At the ωB97M-V//r2SCAN+rVV10 level, the reaction Co(CO)3(NO) → Co(CO)2(NO)* + CO (neutral ligand's displacement) on α-cristobalite SiO2(101) surface with a single-silanol density of 4.9 nm⁻² (slab model with a 1.63 nm² lateral cell) (remark: not checked against measurements; its electronic state is in doubt) shows an E_a from the adsorbed state of 1.03 eV, a ΔE‡ measured from the infinitely separated reactants of 0.52 eV, a ΔE‡_rev (adsorbed products) of 0.35 eV and an E_a,overall incl. desorption (largest energy increase from any state to a later one) of 1.03 eV.